First-principles data

When AlGa2F9 [P-3m1, No. 164] is calculated with GGA-PBEsol, the bulk modulus B is 123 GPa.
Measurements on Al (Fm-3m) find a mean surface energy of 1.1 J/m² (300 K, approximate). We ran r2SCAN meta-GGA on dhcp aluminum (10-10) (4.9 Å film) (remark: doubtful: it includes the strain energy of another functional's geometry) and found that its specific surface energy is 0.87 J/m².